Calculated properties

Formula	Symmetry	Functional	Optical absorption edge at 1 μm⁻¹ (direct transitions only) [eV]	Calculated E_onset − Eg [eV]	Optical absorption edge at 10 μm⁻¹ (direct transitions only) [eV]	Direct optical absorption coefficient α at λ = 589 nm [per μm]	Ideal solar cell efficiency for a 0.5 μm thick absorber with direct absorption only [%]
KGaP2O7	P21/c	r2SCAN shifted to the HSE06 gap	7.67	0.98	8.46	0.00	0.0